First-principles data

According to r2SCAN+rVV10, SiH4 adsorbed on OH-terminated amorphous Al2O3 (7.2 OH nm⁻²) (intact molecule, surface coverage 0.90 nm^-2) (remark: one small patch, and a learned potential made the glass; the surface is metastable, as it has a lower form; a bond of the surface opens) has a deformation energy of the surface of 0.00 eV, a deformation energy of the adsorbate of 0.02 eV, an interaction energy of the deformed adsorbate and surface of -0.48 eV, a nonlocal dispersion term of the adsorption energy of -0.19 eV, a zero-point energy change on adsorption of 0.06 eV and a highest harmonic wavenumber of the adsorbate of 2262 cm-1.
According to r2SCAN+rVV10, 1,3-diisopropyltriazene adsorbed on α-cristobalite SiO2(101) with 4.9 single silanols per nm² (coverage 0.61 per nm², intact) has a deformation energy of the surface of 0.25 eV, a deformation energy of the adsorbate of 0.03 eV, an interaction energy of the deformed adsorbate and surface of -1.34 eV and a nonlocal dispersion term of the adsorption energy of -0.36 eV.
According to r2SCAN+rVV10, iPrOH adsorbed on Si(110), with one H on each top Si atom (coverage 0.80 per nm², intact) has a deformation energy of the surface of 0.01 eV, a deformation energy of the adsorbate of 0.00 eV, an interaction energy of the deformed adsorbate and surface of -0.31 eV and a nonlocal dispersion term of the adsorption energy of -0.18 eV.
According to r2SCAN+rVV10, C2H6 on fluorinated monoclinic HfO2(-111) with 18.3 F/nm² (intact molecule, surface coverage 0.76 nm^-2) (remark: the surface is metastable, as it has a lower form) has a deformation energy of the surface of 0.02 eV, a deformation energy of the adsorbate of 0.01 eV, an interaction energy of the deformed adsorbate and surface of -0.30 eV and a nonlocal dispersion term of the adsorption energy of -0.19 eV.